Relaxed structures from a DFT study of these cases:
- an O vacancy with added F near the interface of orthorhombic Hf0.5Zr0.5O2(100) on amorphous SiO2
- an O vacancy near the interface of orthorhombic Hf0.5Zr0.5O2(100) on amorphous SiO2

They can include metastable forms and reference structures, such as a clean host or a free molecule. Learned potentials proposed many of the starting structures, and made any amorphous part.

A periodic cell (FHf25O173Si37Zr25, charge +1), relaxed in HSE06:
261
Lattice="11.3069 0 0 0.0483 11.343 0 0 0 25.8547" pbc="T T T"
O 9.695 7.979 0.019
O 11.205 10.254 0.057
O 6.752 1.066 0.182
O 2.882 5.998 0.158
O 4.959 7.65 0.235
O 9.319 1.892 0.298
O 0.35 6.776 0.32
O 7.273 8.842 0.262
O 4.901 4.129 0.424
O 2.457 10.92 0.374
Hf 1.099 4.969 0.949
Zr 2.424 1.828 0.952
Zr 9.125 4.121 0.958
Hf 3.564 9.29 1.048
Zr 11.302 8.588 1.197
Zr 4.652 5.845 1.291
Zr 6.842 10.688 1.276
Hf 10.47 0.599 1.438
Hf 5.923 2.78 1.373
Hf 8.235 7.392 1.403
O 4.252 1.609 1.788
O 8.798 10.742 1.758
O 10.92 3.712 1.854
O 6.593 6.202 1.88
O 1.866 8.457 1.894
O 7.699 3.326 2.443
O 5.334 10.089 2.407
O 0.939 1.089 2.461
O 2.029 3.404 2.456
O 8.896 5.61 2.595
O 9.917 7.927 2.563
O 3.224 5.585 2.665
O 4.165 7.92 2.66
O 11.039 10.226 2.693
O 6.488 1.022 2.754
O 0.721 6.151 2.941
O 5.307 4.031 3.024
O 7.5 8.685 2.968
O 3.026 10.744 3.029
O 9.806 1.628 3.111
Zr 4.602 0.506 3.606
Zr 0.27 2.846 3.613
Zr 2.432 7.324 3.606
Zr 7.066 5.115 3.652
Zr 9.275 9.694 3.716
Hf 7.963 1.815 4.02
Hf 3.443 4.074 4.018
Hf 10.318 6.3 4.012
Hf 5.661 8.59 3.956
Hf 1.269 10.879 3.974
O 3.527 1.989 4.471
O 10.366 4.248 4.53
O 5.844 6.535 4.486
O 1.279 8.796 4.513
O 8.126 11.107 4.538
O 0.532 1.279 5.026
O 5.087 10.345 5.025
O 7.32 3.563 5.068
O 2.773 5.816 5.126
O 9.595 8.094 5.056
O 1.703 3.548 5.248
O 8.488 5.828 5.221
O 3.966 8.081 5.266
O 10.735 10.375 5.271
O 6.218 1.299 5.352
O 4.704 4.266 5.731
O 0.205 6.534 5.721
O 6.991 8.827 5.667
O 2.496 11.092 5.712
O 9.198 2.033 5.757
Zr 2.329 1.793 6.273
Zr 9.131 4.086 6.285
Zr 4.584 6.346 6.273
Zr 0.101 8.63 6.259
Zr 6.876 10.886 6.276
Hf 10.392 0.632 6.59
Hf 8.147 7.434 6.576
Hf 3.666 9.678 6.599
Hf 5.876 2.88 6.661
Hf 1.382 5.14 6.654
O 6.439 6.255 7.119
O 1.941 8.57 7.145
O 4.15 1.761 7.192
O 10.967 3.994 7.178
O 8.694 10.855 7.188
O 0.843 1.148 7.588
O 9.913 7.971 7.64
O 5.419 10.239 7.642
O 7.64 3.448 7.72
O 3.161 5.668 7.705
O 8.797 5.703 7.83
O 11.059 10.228 7.822
O 4.286 7.989 7.871
O 6.536 1.165 7.986
O 2.008 3.412 7.969
O 0.781 6.286 8.348
O 7.54 8.575 8.325
O 9.801 1.773 8.413
O 3.085 10.837 8.364
O 5.262 3.971 8.467
Zr 4.745 0.635 8.936
Zr 0.194 2.897 8.942
Zr 6.957 5.251 8.878
Zr 2.517 7.443 8.879
Zr 9.252 9.745 8.871
Hf 1.236 10.837 9.139
Hf 10.23 6.435 9.166
Hf 7.977 1.921 9.308
Hf 5.719 8.71 9.27
Hf 3.43 4.048 9.352
O 5.697 6.597 9.701
O 1.248 8.793 9.672
O 10.334 4.373 9.822
O 3.572 1.987 9.988
O 8.362 11.296 9.982
O 0.659 1.232 10.091
O 9.624 8.17 10.231
O 5.199 10.476 10.224
O 2.763 5.836 10.289
O 7.319 3.713 10.393
O 8.422 5.989 10.386
O 10.748 10.391 10.362
O 3.913 8.213 10.55
O 6.255 1.439 10.618
O 1.633 3.561 10.671
O 7.052 8.994 10.928
O 11.33 6.57 11.006
O 9.168 2.252 11.139
O 2.337 10.899 11.14
O 4.639 4.268 11.191
Zr 0.133 8.683 11.447
Zr 2.189 1.589 11.5
Zr 9.077 4.317 11.48
Zr 4.462 6.438 11.47
Hf 9.978 0.434 11.646
Zr 6.751 10.947 11.684
Hf 8.256 7.585 11.821
Hf 6.029 3.041 11.917
Hf 1.251 5.309 11.875
O 6.391 6.455 12.147
O 1.83 8.253 12.285
Hf 3.361 9.509 12.307
O 10.863 4.043 12.522
O 0.278 1.526 12.578
O 8.437 11.201 12.602
O 3.034 5.833 12.913
O 9.893 8.221 12.881
O 10.94 10.371 12.931
O 3.482 1.255 13.003
O 8.781 5.846 12.977
O 5.12 10.54 13.051
O 6.05 1.438 13.166
O 7.407 3.882 13.188
O 4.631 7.826 13.167
Si 0.222 2.887 13.415
O 1.823 3.359 13.386
O 7.295 8.378 13.498
Si 6.122 7.325 13.557
O 0.776 5.971 13.748
Si 4.771 0.643 13.777
F 4.367 3.592 13.891
Si 10.323 9.323 14.022
Si 7.795 5.207 14.121
O 2.693 9.95 14.143
Si 2.232 6.226 14.345
Si 2.925 3.588 14.604
O 6.484 6.1 14.593
O 10.926 2.662 14.843
O 0.31 8.787 14.805
O 9.193 9.627 15.133
O 2.548 7.546 15.18
Si 1.873 9.027 15.168
O 2.704 4.99 15.312
O 4.712 0.749 15.406
O 8.656 5.01 15.465
O 2.763 2.373 15.616
O 0.282 0.31 15.98
Si 10.964 1.773 16.196
Si 4.063 1.841 16.437
O 9.482 7.372 16.43
O 9.421 1.581 16.609
O 4.975 3.189 16.58
Si 9.194 8.96 16.63
Si 9.361 5.791 16.715
O 1.784 9.632 16.681
O 10.753 5.035 17.045
Si 0.517 10.524 17.153
O 0.46 2.655 17.283
O 7.424 3.077 17.33
O 7.775 9.161 17.433
O 10.444 9.678 17.39
Si 5.982 3.608 17.783
O 3.674 1.363 17.929
Si 8.632 2.183 17.879
Si 11.023 3.833 18.112
O 8.569 5.585 18.087
O 6.041 5.181 18.166
O 0.776 0.015 18.505
O 8.045 0.957 18.728
O 9.674 3.123 18.695
Si 7.064 8.925 18.906
Si 7.295 5.823 19.015
O 5.521 2.768 19.076
O 5.452 9.069 19.197
O 0.617 4.337 19.324
O 7.296 7.391 19.308
Si 4.244 1.839 19.394
O 1.259 6.894 19.684
O 7.785 9.957 19.913
Si 8.435 0.06 20.009
O 0.565 9.374 20.043
Si 0.303 10.947 19.981
O 10.057 11.239 20.11
O 4.734 0.541 20.184
O 3.272 2.641 20.421
O 7.432 5.055 20.42
Si 1.135 5.43 20.364
O 3.077 8.701 20.417
Si 1.537 8.227 20.563
Si 4.68 8.786 20.619
O 2.603 5.076 20.899
O 0.987 0.417 21.149
O 5.049 4.36 21.238
O 7.977 0.857 21.308
Si 3.538 3.902 21.441
O 5.197 7.44 21.36
Si 6.561 4.605 21.702
O 0.174 5.521 21.667
O 5.04 9.921 21.721
Si 4.687 0.15 21.759
O 1.04 7.946 22.084
O 7.194 3.239 22.258
O 3.255 0.42 22.392
Si 7.23 1.649 22.458
Si 1.682 0.636 22.573
O 5.75 1.023 22.603
O 6.501 5.76 22.839
Si 0.447 6.625 22.827
Si 5.475 7.014 22.899
O 3.324 3.675 23.036
O 1.372 2.108 23.171
O 4.102 6.679 23.666
O 10.402 6.762 23.694
O 1.226 10.902 23.686
O 8.099 1.415 23.807
O 6.188 8.207 23.757
O 1.619 6.23 23.851
Si 2.481 2.838 24.138
Si 2.834 6.94 24.666
O 3.297 1.736 24.974
O 2.676 8.465 25.175
Si 7.941 1.909 25.305
Si 10.198 6.439 25.281
Si 5.896 8.672 25.256
Si 1.146 11.089 25.27
O 1.859 3.568 25.504
O 10.688 4.795 25.542
O 5.227 10.097 25.642
O 7.449 3.406 25.672
O 0.596 1.21 25.796
O 8.653 5.893 25.837

A periodic cell (FHf25O173Si37Zr25, net moment 1 μB), relaxed in HSE06:
261
Lattice="11.3069 0 0 0.0483 11.343 0 0 0 25.8547" pbc="T T T"
O 9.697 7.971 0.017
O 11.212 10.239 0.049
O 6.755 1.055 0.178
O 2.886 5.993 0.151
O 4.958 7.643 0.236
O 9.324 1.885 0.297
O 0.358 6.773 0.311
O 7.274 8.837 0.255
O 4.904 4.126 0.406
O 2.46 10.917 0.377
Zr 2.417 1.82 0.96
Zr 9.127 4.115 0.959
Hf 1.103 4.971 0.967
Hf 3.566 9.292 1.071
Zr 11.303 8.579 1.201
Zr 4.651 5.833 1.295
Zr 6.843 10.68 1.284
Hf 10.471 0.588 1.438
Hf 5.917 2.775 1.365
Hf 8.233 7.385 1.4
O 8.8 10.736 1.749
O 4.248 1.604 1.784
O 10.922 3.703 1.848
O 6.595 6.192 1.865
O 1.867 8.448 1.891
O 7.694 3.314 2.428
O 5.33 10.075 2.407
O 0.94 1.074 2.455
O 2.022 3.389 2.455
O 3.202 5.57 2.647
O 8.894 5.601 2.585
O 9.913 7.917 2.559
O 6.48 1.011 2.745
O 4.161 7.904 2.662
O 11.036 10.216 2.689
O 0.712 6.143 2.925
O 5.297 4.037 2.998
O 7.496 8.682 2.955
O 3.026 10.729 3.018
O 9.805 1.62 3.099
Zr 4.602 0.496 3.615
Zr 0.265 2.834 3.618
Zr 7.063 5.107 3.649
Zr 2.43 7.314 3.616
Zr 9.276 9.68 3.723
Hf 7.96 1.803 4.014
Hf 3.435 4.066 4.016
Hf 10.314 6.289 4.014
Hf 5.662 8.578 3.961
Hf 1.269 10.863 3.978
O 3.527 1.981 4.463
O 10.365 4.238 4.514
O 5.843 6.526 4.467
O 1.275 8.784 4.504
O 8.12 11.095 4.524
O 0.529 1.265 5.02
O 7.312 3.548 5.04
O 9.59 8.08 5.049
O 5.082 10.332 5.023
O 2.766 5.804 5.113
O 1.701 3.534 5.246
O 8.487 5.812 5.211
O 6.211 1.283 5.336
O 3.965 8.067 5.263
O 10.736 10.358 5.266
O 9.2 2.017 5.732
O 4.702 4.258 5.705
O 0.207 6.523 5.706
O 6.993 8.818 5.652
O 2.5 11.082 5.7
Zr 2.323 1.782 6.285
Zr 9.123 4.069 6.284
Zr 4.576 6.332 6.28
Zr 0.092 8.612 6.272
Zr 6.873 10.875 6.278
Hf 10.39 0.621 6.593
Hf 8.143 7.419 6.58
Hf 3.661 9.666 6.607
Hf 5.862 2.869 6.653
Hf 1.373 5.128 6.663
O 6.431 6.249 7.094
O 1.935 8.561 7.135
O 4.143 1.743 7.186
O 10.96 3.985 7.161
O 8.693 10.837 7.173
O 0.85 1.121 7.581
O 9.908 7.947 7.633
O 5.42 10.222 7.643
O 7.631 3.429 7.666
O 3.15 5.665 7.688
O 8.787 5.686 7.825
O 11.054 10.213 7.819
O 4.274 7.976 7.867
O 6.527 1.149 7.967
O 1.994 3.41 7.98
O 0.766 6.283 8.336
O 7.531 8.556 8.305
O 9.801 1.768 8.369
O 5.236 3.971 8.418
O 3.086 10.827 8.357
Zr 4.755 0.618 8.949
Zr 6.958 5.236 8.875
Zr 2.508 7.424 8.885
Zr 9.246 9.715 8.869
Zr 0.163 2.91 8.964
Hf 1.235 10.839 9.135
Hf 10.215 6.377 9.2
Hf 7.983 1.901 9.292
Hf 5.713 8.688 9.273
Hf 3.441 4.026 9.365
O 5.688 6.587 9.693
O 1.266 8.799 9.666
O 10.347 4.366 9.818
O 3.576 1.974 9.982
O 8.368 11.263 9.954
O 0.642 1.227 10.092
O 9.625 8.147 10.229
O 5.174 10.45 10.234
O 7.267 3.678 10.253
O 2.758 5.812 10.278
O 8.375 5.98 10.402
O 10.752 10.372 10.35
O 3.9 8.191 10.545
O 6.277 1.391 10.615
O 1.647 3.539 10.694
O 7.062 8.984 10.888
O 0.068 6.595 10.986
O 9.193 2.209 11.069
O 2.338 10.905 11.127
O 4.686 4.279 11.173
Zr 0.141 8.681 11.438
Zr 2.189 1.586 11.504
Zr 4.455 6.413 11.47
Hf 9.995 0.43 11.622
Zr 8.932 4.257 11.577
Zr 6.762 10.92 11.684
Hf 8.262 7.575 11.818
Hf 6.122 3.052 11.91
Hf 1.208 5.282 11.875
O 6.372 6.48 12.17
O 1.827 8.283 12.305
Hf 3.37 9.514 12.297
O 10.838 4.034 12.526
O 0.278 1.522 12.583
O 8.449 11.211 12.586
O 3.004 5.829 12.902
O 9.899 8.239 12.875
O 10.954 10.383 12.934
O 3.472 1.263 13.016
O 8.741 5.932 13.048
O 5.117 10.557 13.05
O 6.068 1.448 13.164
O 4.602 7.853 13.157
O 7.353 3.96 13.323
Si 0.201 2.887 13.413
O 1.801 3.36 13.408
O 7.257 8.474 13.439
Si 6.107 7.398 13.548
O 0.749 5.984 13.744
Si 4.781 0.668 13.764
F 4.348 3.613 13.91
Si 10.328 9.338 14.013
O 2.701 9.966 14.144
Si 7.766 5.299 14.191
Si 2.208 6.236 14.331
Si 2.908 3.604 14.61
O 6.478 6.238 14.649
O 10.899 2.658 14.843
O 0.305 8.808 14.821
O 9.195 9.63 15.134
O 2.536 7.554 15.17
Si 1.875 9.039 15.156
O 2.674 5.008 15.313
O 4.728 0.779 15.4
O 8.623 5.075 15.538
O 2.768 2.398 15.641
O 0.305 0.325 15.98
Si 10.968 1.778 16.193
Si 4.082 1.866 16.431
O 9.513 7.404 16.488
O 9.434 1.567 16.631
O 4.995 3.214 16.591
Si 9.208 8.99 16.639
O 1.796 9.637 16.68
Si 9.377 5.824 16.763
O 10.768 5.05 17.059
Si 0.539 10.538 17.149
O 0.465 2.665 17.277
O 7.447 3.094 17.341
O 7.785 9.188 17.446
O 10.451 9.72 17.398
Si 6.004 3.627 17.788
O 3.704 1.38 17.928
Si 8.646 2.19 17.889
Si 11.037 3.839 18.114
O 6.077 5.201 18.175
O 8.621 5.61 18.157
O 0.805 0.023 18.507
O 8.04 0.975 18.743
O 9.692 3.125 18.706
Si 7.071 8.943 18.912
Si 7.318 5.842 19.042
O 5.54 2.795 19.087
O 5.457 9.081 19.2
O 0.637 4.334 19.327
O 7.303 7.413 19.324
Si 4.266 1.857 19.392
O 1.27 6.896 19.684
O 7.785 9.974 19.928
Si 8.444 0.073 20.014
O 0.57 9.379 20.038
Si 0.315 10.954 19.975
O 10.067 11.247 20.093
O 4.757 0.558 20.183
O 3.286 2.65 20.422
O 7.438 5.075 20.449
Si 1.147 5.432 20.365
O 3.082 8.706 20.422
Si 1.54 8.232 20.563
Si 4.685 8.793 20.622
O 2.615 5.082 20.904
O 0.987 0.417 21.154
O 8.001 0.87 21.318
O 5.057 4.362 21.258
O 5.204 7.448 21.362
Si 3.544 3.905 21.451
Si 6.566 4.613 21.724
O 0.181 5.523 21.664
O 5.043 9.932 21.719
Si 4.696 0.162 21.755
O 1.033 7.951 22.079
O 7.206 3.246 22.272
O 3.262 0.432 22.38
Si 7.243 1.655 22.466
Si 1.688 0.639 22.577
O 5.761 1.03 22.601
Si 0.449 6.627 22.827
O 6.502 5.769 22.857
Si 5.473 7.024 22.905
O 3.321 3.674 23.042
O 1.372 2.11 23.171
O 4.099 6.684 23.66
O 10.403 6.756 23.691
O 1.242 10.898 23.684
O 8.109 1.408 23.811
O 1.625 6.237 23.843
O 6.18 8.22 23.758
Si 2.479 2.836 24.148
Si 2.836 6.945 24.67
O 3.294 1.728 24.972
O 2.679 8.469 25.176
Si 7.944 1.901 25.311
Si 10.203 6.431 25.282
Si 5.891 8.672 25.263
Si 1.152 11.079 25.271
O 1.859 3.564 25.511
O 10.694 4.792 25.544
O 5.224 10.096 25.649
O 7.451 3.399 25.662
O 0.595 1.199 25.79
O 8.655 5.885 25.829

A periodic cell (FHf25O173Si37Zr25, charge -1), relaxed in HSE06:
261
Lattice="11.3069 0 0 0.0483 11.343 0 0 0 25.8547" pbc="T T T"
O 9.735 7.959 0.006
O 2.918 5.973 0.137
O 11.253 10.222 0.051
O 6.77 1.053 0.209
O 4.997 7.626 0.224
O 7.311 8.826 0.23
O 9.345 1.884 0.291
O 0.399 6.769 0.29
O 4.916 4.11 0.418
O 2.502 10.905 0.365
Zr 2.449 1.825 0.944
Zr 9.153 4.121 0.978
Hf 1.137 4.964 0.965
Hf 3.604 9.277 1.055
Zr 11.338 8.565 1.206
Zr 4.684 5.825 1.296
Zr 6.877 10.662 1.291
Hf 10.502 0.588 1.443
Hf 5.943 2.775 1.396
Hf 8.263 7.384 1.396
O 8.835 10.739 1.74
O 4.27 1.601 1.774
O 10.951 3.705 1.852
O 6.631 6.186 1.863
O 1.907 8.443 1.873
O 2.058 3.399 2.425
O 5.351 10.079 2.4
O 0.977 1.083 2.455
O 7.732 3.316 2.453
O 3.234 5.58 2.647
O 8.927 5.608 2.586
O 9.938 7.922 2.557
O 4.198 7.909 2.659
O 11.072 10.221 2.692
O 6.505 1.014 2.756
O 0.743 6.159 2.917
O 7.522 8.703 2.933
O 5.334 4.048 3.004
O 3.055 10.732 3.028
O 9.841 1.617 3.101
Zr 4.628 0.499 3.623
Zr 0.303 2.841 3.623
Zr 2.469 7.328 3.624
Zr 7.106 5.115 3.665
Zr 9.315 9.688 3.734
Hf 7.996 1.806 4.033
Hf 3.472 4.081 4.022
Hf 10.353 6.3 4.025
Hf 5.696 8.592 3.972
Hf 1.302 10.877 3.994
O 3.562 1.996 4.456
O 10.396 4.245 4.512
O 5.885 6.538 4.465
O 1.311 8.795 4.498
O 8.155 11.098 4.516
O 0.568 1.284 5.039
O 5.12 10.347 5.028
O 7.35 3.562 5.06
O 2.811 5.823 5.114
O 9.628 8.096 5.052
O 1.73 3.557 5.206
O 8.529 5.825 5.216
O 6.258 1.292 5.334
O 4.01 8.082 5.269
O 10.783 10.373 5.277
O 9.236 2.024 5.744
O 4.737 4.27 5.702
O 0.247 6.539 5.7
O 7.027 8.823 5.651
O 2.534 11.095 5.71
Zr 2.366 1.812 6.29
Zr 9.163 4.083 6.304
Zr 4.633 6.349 6.292
Zr 0.136 8.636 6.292
Zr 6.911 10.892 6.298
Hf 10.43 0.631 6.63
Hf 8.182 7.436 6.601
Hf 3.699 9.688 6.632
Hf 5.916 2.88 6.663
Hf 1.426 5.146 6.655
O 6.484 6.251 7.101
O 1.983 8.556 7.126
O 8.747 10.828 7.144
O 4.189 1.748 7.173
O 11.004 4.002 7.156
O 0.9 1.152 7.628
O 9.961 7.962 7.633
O 7.69 3.442 7.704
O 3.208 5.679 7.691
O 5.461 10.245 7.654
O 8.833 5.703 7.834
O 6.565 1.179 7.949
O 2.062 3.411 7.875
O 4.324 7.994 7.874
O 11.104 10.242 7.854
O 0.828 6.286 8.327
O 7.58 8.574 8.308
O 9.834 1.754 8.394
O 5.313 3.982 8.395
O 3.115 10.828 8.377
Zr 0.257 2.896 8.933
Zr 7.008 5.238 8.915
Zr 2.564 7.447 8.901
Zr 9.279 9.753 8.897
Zr 4.795 0.657 8.978
Hf 10.285 6.418 9.192
Hf 1.287 10.874 9.221
Hf 8.005 1.915 9.326
Hf 3.494 4.059 9.331
Hf 5.765 8.717 9.298
O 5.772 6.624 9.68
O 1.288 8.804 9.656
O 10.367 4.352 9.797
O 8.252 11.248 9.849
O 3.573 2.007 9.948
O 0.628 1.26 10.19
O 9.685 8.162 10.217
O 2.814 5.841 10.272
O 5.214 10.478 10.252
O 7.394 3.716 10.38
O 8.49 5.984 10.396
O 10.761 10.401 10.401
O 1.618 3.59 10.479
O 6.249 1.463 10.576
O 3.964 8.215 10.553
O 7.091 8.967 10.927
O 4.74 4.322 11.024
O 0.107 6.538 11
O 9.225 2.195 11.117
O 2.326 10.916 11.144
Zr 9.148 4.283 11.494
Zr 4.516 6.422 11.478
Zr 0.21 8.657 11.452
Zr 2.231 1.729 11.583
Zr 6.85 10.988 11.647
Hf 10.21 0.489 11.732
Hf 8.315 7.582 11.821
Hf 1.346 5.202 11.875
Hf 6.054 3.078 12.024
O 6.463 6.411 12.141
O 1.903 8.317 12.285
Hf 3.43 9.588 12.296
O 8.592 11.128 12.484
O 10.888 3.965 12.589
O 0.41 1.569 12.738
O 3.629 1.089 12.891
O 2.357 3.417 12.894
O 3.07 5.918 12.88
O 9.958 8.247 12.87
O 8.874 5.865 12.974
O 11.085 10.37 12.988
O 6.236 1.311 13.088
O 7.622 3.839 13.147
O 5.261 10.456 13.082
O 4.717 7.795 13.178
O 7.381 8.32 13.517
F 4.994 3.608 13.561
Si 6.196 7.278 13.555
Si 4.916 0.599 13.729
Si 0.071 2.866 13.712
O 0.814 5.927 13.709
Si 10.405 9.32 14.023
Si 7.895 5.18 14.089
O 2.777 9.891 14.176
Si 2.273 6.153 14.328
Si 2.1 3.432 14.54
O 6.584 6.05 14.587
O 10.232 2.278 14.708
O 0.357 8.72 14.826
O 9.263 9.65 15.128
O 2.597 4.824 15.214
O 2.576 7.458 15.213
Si 1.931 8.956 15.163
O 4.825 0.82 15.344
O 2.721 2.258 15.446
O 8.744 4.968 15.447
O 0.164 0.235 15.962
Si 10.655 1.613 16.128
Si 4.055 1.929 16.268
O 9.458 7.376 16.39
O 4.936 3.285 16.48
Si 9.219 8.964 16.608
Si 9.377 5.801 16.686
O 1.815 9.611 16.666
O 9.258 1.294 16.855
O 0.237 2.639 17.038
O 10.783 5.099 17.062
Si 0.532 10.48 17.127
O 7.384 3.088 17.31
O 7.792 9.181 17.413
O 10.481 9.605 17.414
Si 5.928 3.666 17.686
O 3.666 1.44 17.787
Si 8.519 2.178 17.977
Si 10.981 3.803 18.021
O 8.565 5.59 18.048
O 6.026 5.24 18.086
O 0.874 11.315 18.482
O 9.633 3.145 18.662
Si 7.057 8.925 18.865
O 7.846 1.125 18.982
O 5.446 2.863 18.999
Si 7.282 5.834 18.954
O 5.436 9.032 19.14
O 0.629 4.238 19.242
Si 4.205 1.874 19.264
O 7.313 7.398 19.283
O 1.184 6.841 19.622
O 7.735 9.968 19.894
Si 0.274 10.92 19.93
O 10.021 11.236 19.92
O 0.527 9.345 20.041
Si 8.4 0.056 20.053
O 4.706 0.569 20.058
O 3.231 2.629 20.341
O 7.393 5.04 20.349
Si 1.114 5.361 20.286
O 3.049 8.618 20.334
Si 1.499 8.169 20.503
Si 4.649 8.757 20.556
O 2.602 5.062 20.808
O 0.873 0.381 21.158
O 5.028 4.315 21.231
O 5.195 7.445 21.337
Si 3.506 3.87 21.38
O 8.1 0.691 21.482
Si 4.646 0.174 21.631
Si 6.552 4.568 21.64
O 0.194 5.441 21.628
O 4.968 9.938 21.619
O 1.035 7.875 22.029
O 7.22 3.191 22.142
O 3.215 0.456 22.267
Si 7.233 1.612 22.447
Si 1.646 0.619 22.544
O 5.73 1.022 22.48
O 6.512 5.732 22.774
Si 0.47 6.554 22.792
Si 5.49 6.994 22.869
O 3.258 3.646 22.97
O 1.324 2.082 23.158
O 4.129 6.642 23.643
O 10.433 6.702 23.671
O 6.201 8.185 23.733
O 1.274 10.875 23.679
O 8.039 1.446 23.834
O 1.656 6.201 23.814
Si 2.45 2.817 24.111
Si 2.862 6.915 24.65
O 3.286 1.717 24.927
O 2.722 8.443 25.149
Si 5.925 8.652 25.242
Si 7.945 1.912 25.34
Si 10.237 6.419 25.274
Si 1.188 11.065 25.268
O 1.864 3.557 25.483
O 10.721 4.783 25.552
O 5.26 10.077 25.631
O 7.461 3.408 25.702
O 0.624 1.183 25.787
O 8.685 5.88 25.825
